DFT results

When the 16-formula-unit anatase TiO2 cell containing 1 Pb_Ti and 1 oxygen vacancy (V_O) (lowest in energy of the configurations tested, no applied stress, space group Pm) is calculated with HSE06 on r²SCAN+rVV10 geometries (remark: not checked against measurements), the calculated E_g is 3.24 eV.
We ran RPBE//r²SCAN+rVV10 on the reaction MoO2Cl2 → MoO2Cl* + Cl* on clean CoSi2(111) terminated by a Si-Co-Si trilayer (in-plane cell area 1.10 nm²) (remark: r2SCAN+rVV10 missed its lab check on barriers; a higher saddle may lie on the way; other bonds change too; the adsorbed molecule has a nearly broken bond) and found that its ΔE‡ (from the adsorbed state) is 0.19 eV.
When SiH3N(C(CH3)(NCH(CH3)2))(CH(CH3)2)* → SiH2N(C(CH3)(NCH(CH3)2))(CH(CH3)2)* + H* on Si-terminated NiSi2(111) is calculated with RPBE//rev-vdW-DF2 (remark: the reactant is unbound in this method, so this means little), the activation energy from the adsorbed reactant is 1.45 eV.
When an In atom (bonded to 5 O; 3.55 Å from the defect) at interstitial H (charge -1; as a hydroxyl; nearest metals Zn at 2.5 Å, In at 2.6 Å, In at 2.7 Å, In at 3.4 Å and In at 3.6 Å) in amorphous InGaZnO_x (In/Ga/Zn molar ratio 10/1/1) is calculated with r2SCAN (remark: such values missed their lab check, which had only other elements; a learned potential made the glass; it may ionize in a larger cell; metals trap two of the electrons, and in HSE06 such forms are almost never as stable as charge +1; includes a lasting rearrangement of the glass), the nuclear quadrupole interaction constant C_Q(¹¹⁵In) is -143 MHz and the electric field gradient asymmetry parameter is 0.79.
When W2CoB2 (Immm) is calculated with r²SCAN + Boltzmann transport (remark: this method missed its lab check), the a-axis electron mean free path at 295 K, ρλ/ρ_ph is 5.76 nm, the electron mean free path λ along b at 295 K, from the ρλ product and the phonon-limited resistivity is 6.16 nm, the EMFP at 295 K, ∥ c (ρλ product / phonon-limited resistivity) is 5.94 nm, the electron mean free path along [100], weighted by contribution to the current, at 295 K is 6.06 nm, the λ_e along b (current-weighted, T = 295 K) is 6.67 nm and the current-weighted electron mean free path along the c axis at 295 K is 6.36 nm.
When a free-standing α-Ga2O3(0001) slab (corundum, R-3c) with 6 cation layers (Miller indices referred to a 5.0 × 5.0 × 13.4 Å cell, 2 H2O adsorbed per 22 Å² surface cell on each side) is calculated with PBEsol on r²SCAN+rVV10 geometries (remark: not checked against measurements; some molecules are loosely bound and turn easily; sensitive to the arrangement of H), the abs. face-to-face vacuum-level offset is 0.00 eV.
We ran transition-state theory on HSE06-D3(BJ)//r²SCAN+rVV10 on the reaction Ru(EtCp)2 → Ru(EtCp)* + EtCp* (Ru(EtCp)2 = bis(ethylcyclopentadienyl)ruthenium) on amorphous TiO2 with 4.1 OH per nm² (1.46 nm² cell, gas at 10 Pa) (remark: r2SCAN+rVV10 missed its lab check on sticking probabilities; a higher saddle may lie on the way; one patch of a glass that a learned potential made; the saddle covers only part of the step; the saddle may be that of another motion; with estimated vibrations) and found that its log10 of the rate constant from the adsorbed state in s⁻¹ at 250 °C is -20.6.
When a Ru-on-Ti substitution in tetragonal lead titanate (P4mm, #99) is calculated with r²SCAN with HSE06 band edges (remark: less sure for a partly filled d or f shell; a charge may not be stable; the host's gap is unsure), the E(1+/2+) - E_VBM is 0.06 eV, the E_CBM - E(1+/2+) is 2.99 eV, the E(1-/0) - E_VBM is 1.97 eV, the E_CBM - E(1-/0) is 1.09 eV, the E(2-/1-) - E_VBM is 2.20 eV and the E_CBM - E(2-/1-) is 0.86 eV.
When the electron-induced dipolar dissociation of gaseous CHCl2I into Cl⁻ and CHClI⁺ is calculated with ωB97M-V//ωB97X-D3(BJ) (remark: not checked against measurements), the thermodynamic energy threshold E_thr at 0 K is 7.56 eV.
We ran PBEsol ΔSCF on r²SCAN+rVV10 geometries on a surface Si atom (bonded to 3 Si, and to Cl of the adsorbate; 0.4 Å below the adsorbate-free surface's top heavy atom; one of 2 alike) beside intact adsorbed GaCl3 on bare Si(100), with buckled dimers (p(2×2)) (coverage 0.85 per nm²) (remark: its lab check passed, but had no case like this; partly dissociated, with a bond stretched by over 18%; at best metastable, as a reacted form is lower) and found that its Si 2p3/2 binding energy (referenced to the vacuum level of the adsorbate-free surface, calibrated to one measured line) is 104.97 eV and its Si 2p3/2 core-level shift with respect to the substrate line is 0.63 eV.
When an In atom (bonded to 5 O; 3.74 Å from the defect) at interstitial H (charge -1; as H on metal; nearest metals Zn at 1.6 Å, Zn at 2.6 Å, Ga at 2.7 Å, Zn at 3.1 Å and In at 3.1 Å) in InGaZnO4 in a low-density amorphous state at 5.24 g/cm³ is calculated with r2SCAN (remark: such values missed their lab check, which had only other elements; a learned potential made the glass; usually not the lowest form at this charge), the nuclear quadrupole interaction constant C_Q(¹¹⁵In) is 196 MHz and the electric field gradient asymmetry parameter is 0.76.
When one H2 molecule in densified vitreous SiO2 (lowest-energy site in one cell, centered 2.7 Å from the nearest atom of the pristine glass, shortest contact H–O 2.47 Å) is calculated with rev-vdW-DF2 on r²SCAN+rVV10 geometries (remark: not checked against measurements; the glass is a bond-switching model), the gas insertion energy E_ins (w.r.t. the free gas, negative for binding) is -0.08 eV.
We ran rev-vdW-DF2 on CH2NH2 on a tetragonal MoSi2(110) surface terminated by both Mo and Si atoms and found that its net Bader charge of the adsorbate is -0.56 e, its work function change upon adsorption at one adsorbate per 1.25 nm² is -0.58 eV and its highest adsorbate normal-mode frequency (harmonic approximation) is 3431 cm^-1.
When SiI3CH2CHCH2 on the Ni/Si-terminated (111) surface of NiSi is calculated with rev-vdW-DF2, the minimum bond length from adsorbed-species carbon to surface silicon is 1.93 Å, the C–C bond distance in the adsorbate is 1.54 Å, the adsorbate C–Si bond length is 1.90 Å and the max. Si-I bond length (adsorbate) is 2.48 Å.
We ran ωB97M-V without VV10//ωB97X-D3(BJ) on gaseous GaCl(NEt2) (name: chloro(diethylamido)gallium) (remark: not checked against measurements) and found that its mean static electronic polarizability ⟨α⟩ is 15.9 Å^3.
When diffusion of interstitial Ag in titanium nitride (Fm-3m, #225) is calculated with r2SCAN, the QTAIM charge of Ag in the ground-state configuration is 0.30 e, the magnetic moment of the silver atom in the minimum-energy configuration is 0.0 Bohr magnetons, the relaxation volume in the lowest-energy state is 27.4 Å^3, the minimum Ag-N distance in the ground state is 2.07 Å and the minimum Ag-Ti distance in the ground state is 2.29 Å.
When wurtzite Al0.83Sc0.17N doped with 4.17% Y on the cation sites (σ = 0, Al38Sc8Y2N48 SQS (one configuration), homogeneous P reversal, wurtzite → h-BN-like → inverted wurtzite) is calculated with r2SCAN (remark: not checked against measurements), the polarization switching barrier is 170.9 meV per formula unit and the ΔE between final and initial polarization states, E_final − E_initial, with dopants kept on their original sites is 0.9 meV per formula unit.
When the gas-phase dissociation B(PH3)⁺ → B + PH3⁺ is calculated with ωB97M-V//ωB97X-D3(BJ) (remark: not checked against measurements), the dissociation energy at 0 K is 3.53 eV.
We ran RPBE//r²SCAN+rVV10 on the removal of one surface atom as GeH(g) on slab of Si0.5Ge0.5(100)-(2×1) with each dimer atom's dangling bond saturated by one H and a further 6.5 O atoms adsorbed per nm² (1.23 nm² slab cell) (remark: not checked against measurements; a rebuilt layer, which a real surface needn't reach; an upper bound; one random arrangement of the alloy) and found that its ΔE_removal at the most favorable site found, with any ligands drawn from the surface is 3.89 eV.
We ran PBE0-D3(BJ)//ωB97X-D3(BJ) on Cl atom loss from gaseous MoH2Cl to form MoH2 (remark: not checked against measurements) and found that its bond dissociation energy (BDE) at 0 K is 3.91 eV.
When Si on the C site in 4H-silicon carbide (4H polytype, charge 0, C3v symmetry, local vibrational mode: the highest of 2, mainly a stretch of Si-Si, in a phonon gap) is calculated with RPBE at r²SCAN's lattice (remark: its lab check passed, but had no case like this), the ν_harm is 667 cm^-1.
We ran r²SCAN+rVV10 on a single Rh adatom on free-standing monolayer h-BN with an H-terminated six-atom ring vacancy (6 rim atoms, one H each) (remark: not checked against measurements; a trap on the path costs more to leave; leaving the opening costs more) and found that its penetration barrier through the sheet from the landing site is 0.31 eV.
We ran r²SCAN+rVV10 on one Ne atom in Si2N2O in the amorphous state (site of lowest insertion energy in one supercell, nearest atom of the unperturbed glass 2.56 Å from its center, tightest contact Ne–O 2.62 Å, thermal motion neglected) (remark: a learned potential made the glass) and found that its highest harmonic vibrational wavenumber of the guest in the rigid glass is 170 cm^-1, its ω_harm of the guest (2nd highest mode, fixed host) is 130 cm^-1 and its 3rd highest harmonic normal-mode frequency of the gas species with the glass network fixed is 100 cm^-1.
We ran r²SCAN ΔSCF on r²SCAN+rVV10 geometries on a Cl atom (in Cl2HSi; bonded to Si; one of 2 alike) of reacted SiHCl3 (split into Cl2H2OSi (with OH from the slab, with no bond to the surface) and Cl (on Al)) on amorphous Al2O3 with 7.2 OH groups/nm² (adsorbed at an areal density of 0.90/nm²) (remark: not checked against measurements; one small patch, and a learned potential made the glass; the surface is metastable, as it has a lower form; other products may be lower) and found that its Cl 2p3/2 core-level shift with respect to Si-bound Cl in gaseous SiHCl3 is -1.41 eV, its initial-state term of ΔE_B(Cl 2p3/2) relative to Cl attached to Si in SiHCl3 gas is -0.64 eV and its final-state relaxation contribution to the Cl 2p3/2 chemical shift from chlorine bonded to silicon in the free SiHCl3 molecule is -0.77 eV.
We ran r2SCAN on polar orthorhombic (Pca2_1) Hf0.5Zr0.5O2, W on 6.25% of cation sites, compensating cation vacancies on 3.12% of cation sites (zero pressure, one Zr15Hf14W2O64 SQS) (remark: not checked against measurements) and found that its Hill-averaged bulk modulus is 161 GPa and its VRH shear modulus is 95 GPa.
When AlI3 adsorbed on the (110) facet of Al3Ti with Al as the terminating layer is calculated with r²SCAN+rVV10//rev-vdW-DF2 (remark: the same calculation in rev-vdW-DF2 missed its lab check; some starts fell apart, so it may be short-lived), the ΔE_ads (negative for stable adsorption) is -2.47 eV and the formation energy E_f with respect to solid aluminum and gaseous HI and H2 is -5.31 eV.
When an extra Na atom in organosilicate glass (SiCOH) with one methyl group to each Si (charge 0, mean over cells) is calculated with r²SCAN+rVV10 on r²SCAN geometries (remark: not checked against measurements; the glass is a bond-switching model; charge or spin leaves the guest in some cells), the activation barrier for moving 10 Å from the ground-state site is 0.56 eV.
We ran RPBE ΔSCF on r²SCAN+rVV10 geometries on a surface Ir atom (bonded to 9 Ir, and to Si of the adsorbate; 1.2 Å below the adsorbate-free surface's top heavy atom) beside intact adsorbed SiF2 on O-covered Ir(111) (0.25 ML, fcc sites, 2×2) (adsorbed at an areal density of 0.98/nm²) (remark: its lab check passed, but had no case like this; a bond of the surface opens) and found that its binding energy E_b of the iridium 4f7/2 level with respect to the Fermi energy after calibration to one experimental line is 60.28 eV and its Ir 4f7/2 core-level shift with respect to the substrate line is -0.53 eV.
When Mg-doped InAs (F-43m, 6.6×10²⁰ cm⁻³, 3.7% of In sites substituted) (periodic dopant array, charge state q = 0, cell fixed to the undoped r2SCAN+rVV10 lattice, no SOC) is calculated with TASK on r²SCAN geometries (remark: not checked against measurements), the free holes per dopant is 1.
When NiAs-type PtSb (P63/mmc) is calculated with r2SCAN, the cell length a is 4.179 Å and the cell parameter along the c axis is 5.526 Å. When PtSb (P63/mmc) is measured, a = 4.13, c = 5.47 Å (NiAs type, composition may deviate from nominal).
We ran r2SCAN on an O atom (bonded to 3 In and 1 Ga; to 2 In and 1 Ga without the defect; 3.80 Å from the defect) at interstitial H (charge -1; as H on metal; nearest metals In at 1.8 Å, In at 2.1 Å, Ga at 3.3 Å, Zn at 3.4 Å and In at 3.6 Å) in amorphous InGaZnO_x (In/Ga/Zn molar ratio 2/2/1) (remark: not checked against measurements; a learned potential made the glass; usually not the lowest form at this charge; without the cell's charged background, about 0.2 eV higher per unit of positive charge; with the core hole its sign may differ) and found that its O 1s binding energy shift in the initial-state approximation, relative to the O mean in the pristine film is 0.02 eV and its initial-state O 1s core-level shift (CLS) from the same atom's binding energy in the pristine structure is -0.07 eV.
We ran HSE06 on r²SCAN geometries on an H atom (neighbours Zn at 1.80 Å (which has 3 O), Zn at 1.87 Å (4 O); nearest O at 2.13 and 2.31 Å) with the most spin in its sphere at an O vacancy holding two H (charge +1; as two H on metals; the missing O was bonded to 2 In and 2 Zn; nearest metals Zn at 2.0 Å, In at 2.0 Å, Zn at 2.2 Å, In at 2.9 Å and Ga at 3.0 Å) in amorphous In-Ga-Zn oxide (In:Ga:Zn = 1:1:4) (remark: a learned potential made the glass; the structure isn't a minimum in HSE06; this form is never the stable one in HSE06) and found that its spin-up minus spin-down s-electron count in the atomic PAW sphere is 0.217 electrons.